Calculated properties

aluminum antimonide(010) surface (Cm, monoclinic), thickness t = 6.4 Å / GGA-PBEsol / mean distance to the nearest neighbour 2.635 Å / distance between the film's outermost nuclei 6.242 Å / shortest distance between two atoms 2.532 Å
ordered Sn0.2Ge0.8Te(010) surface (Cm, monoclinic), thickness t = 4.2 Å / PET-OMat-S (machine-learned potential) / surface energy 0.18 J/m2
TaSn2 (P6222, hexagonal) / OFR2 (remark: doubtful: it includes the strain energy of another functional's geometry) / formation energy 0.09 eV/atom
MgScCu2 (P4/mmm, tetragonal), gold incorporated on the copper sublattice, 1/16 substitution / GGA-PBEsol / substitution energy -1.16 eV
TiGaAl(001) surface (I41/amd, tetragonal), thickness t = 12.0 Å / DFT-LDA / surface energy 1.86 J/m2
Hf4TiVN4 (Cm, monoclinic) / DFT-LDA (remark: doubtful: it includes the strain energy of another functional's geometry) / formation energy -1.76 eV/atom
lithium tetraiodogallate (I-4, tetragonal) / DSH / calculated widest gap near the Fermi level 5.256 eV / calculated gap between filled and empty levels 5.256 eV
Ba2Al7Ge (P-4m2, tetragonal), lead incorporated on the aluminum sublattice (site 3 of 5), 1/28 substitution / r²SCAN+rVV10+SOC / substitution energy 0.10 eV